Computed values

Formula; Space group; Case; Theory; Remark; Result
YMgCu4; F-43m; -; r2SCAN; -; cell parameter a 7.1682 Å
isolated neutral Cs–Bi atom pair; -; lowest-lying state found, classical elastic scattering, repulsive part of the interaction, Bi initially at rest, vs. Cs lab kinetic energy; scalar-relativistic r2SCAN; not checked against measurements; "stopping cross section due to elastic nuclear collisions at 164 eV 522 eV Å²; stopping cross section due to elastic nuclear collisions at 491 eV 988 eV Å²; stopping cross section due to elastic nuclear collisions at 1636 eV 1880 eV Å²; stopping cross section due to elastic nuclear collisions at 4908 eV 3120 eV Å²"
one In atom filling a single Ir vacancy 0.6 Å beneath the Si-terminated (011) facet of IrSi; -; c > a > b cell setting, In does not stay on the site when relaxed; RPBE on rescaled rev-vdW-DF2 geometries; the same calculation in rev-vdW-DF2 missed its lab check on pure metals; ΔE for host + InH3(g) → host with In in place of one Ir + 3/2 H2(g) + Ir(s) -1.21 eV
HfO2/SiO2 on Si(001) (model 2); -; "O atom (bonded to 2 Si at 1.62 to 1.70 Å with an angle of 129°; 3.3 Å from the defect's centre; 1.1 Å into the amorphous SiO2 from the Si/SiO2 interface at the channel's lower face) at a Si dangling bond (backed by three Si) (charge -1; 0.3 Å into the Si from the Si/SiO2 interface at the channel's lower face) in a stack"; r2SCAN ΔSCF on HSE06 geometries; "atoms' shifts narrowly missed their lab check; one small model of the interface"; O 1s binding energy shift with respect to the same atom without the defect -0.56 eV
gaseous RuHF3⁺; -; doublet, cation of: trifluorohydridoruthenium; ωB97X-D3(BJ); -; "Ru-H internuclear distance 1.532 Å; shortest Ru–F bond length (central atom to ligand) 1.737 Å; center-to-ligand d_max(Ru–F) 1.767 Å; smallest F–Ru–F bond angle 113 degrees; largest ∠F–Ru–F 132 degrees; θ_F-Ru-H 93 degrees"
Pt adatom on Ir(111); -; -; PBEsol; the same calculation in r2SCAN+rVV10 missed its lab check on barriers; Ed (hopping, easiest direction) 0.270 eV
ZnO; -; N replacing O, charge 0, spin 1/2, about Cs symmetry, nucleus: Zn with 3 O at 1.96 to 1.98 Å and 1 N at 2.01 Å, 2.01 Å from the atom with the most spin; HSE06; "its structure isn't quite that of the measured centre; the isotropic part lacks core polarization"; "⁶⁷Zn principal hyperfine coupling constant (smallest in magnitude) -5.18 MHz; ⁶⁷Zn HFC tensor eigenvalue of intermediate magnitude -9.19 MHz; ⁶⁷Zn A-tensor principal value (largest by magnitude) 13.8 MHz"
isolated neutral V–Rb atom pair; -; lowest state found, E(AB) − E(A) − E(B); scalar-relativistic PBE0; not checked against measurements; "interaction energy ΔE_int at 2 Å 2.414 eV; interaction energy ΔE_int at 2.2 Å 1.226 eV; interaction energy ΔE_int at 2.4 Å 0.413 eV; interaction energy ΔE_int at 2.6 Å -0.076 eV; interaction energy ΔE_int at 2.8 Å -0.371 eV"
CuAl2; I4/mcm, No. 140; 0.2 atomic percent excess aluminum; RPBE + dilute-defect thermodynamics; the same calculation in r2SCAN missed its lab check on diffusion in compounds; "total effective activation energy (vacancy formation plus migration) for diffusion perpendicular to the c axis by Al vacancies at 300 °C 1.87 eV; total effective activation energy (vacancy formation plus migration) for diffusion perpendicular to the c axis by Cu vacancies at 300 °C 1.56 eV; Arrhenius activation energy of D⊥c for the Al antisite-vacancy pair at 300 °C, including defect formation and migration 1.63 eV; in-plane (basal) effective diffusion activation energy for interstitial Al at 300 °C, sum of formation and migration energies 1.78 eV; in-plane (basal) effective diffusion activation energy for interstitial Cu at 300 °C, sum of formation and migration energies 2.48 eV"
OH-terminated α-cristobalite SiO2(101) bearing 4.9 single Si–OH groups per square nanometer; -; "N atom (in C4H12N2Sn; bonded to 2 C and Sn; accepting an H bond from O) of the adsorbed product of the step O-Sn(NMe2)3* + H → O-Sn(NMe2)2* + HNMe2 (earlier: Sn(NMe2)4 binds at O-H and loses NMe2 as HNMe2), at a coverage of 0.61/nm²"; r2SCAN ΔSCF on r2SCAN+rVV10 geometries; "its lab check passed, but had no case like this; the product may have lower forms"; N 1s binding energy (referenced to the vacuum level of the adsorbate-free surface, calibrated to one measured line) 403.76 eV
dissociation of gaseous Mo(CO)2(NO) into Mo(CO)2 and NO; -; -; CCSD(T)//ωB97X-D3(BJ); "not checked against measurements; some of this molecule's thresholds have a large triples correction; spin-contaminated; a ground state's spin is unsure"; ΔE_diss(0 K) 2.85 eV
aqueous cleavage of the B-O bond of B(OH)2-OSi(OH)3 (a cluster model of borosilicate glass) by water (helped by ethylenediamine); -; microsolvated by 3 extra waters, 1 mol/L etchant, associative route; ωB97M-V/SMD//B3LYP-D4; this method missed its lab check; ΔEel(separated reactants → product complex) -83.1 kJ/mol